First-principles data

Pb3CdSSe3 (space group Cm) was studied in r²SCAN+rVV10, where its mh* (harmonic average over directions) equals 0.262 m0.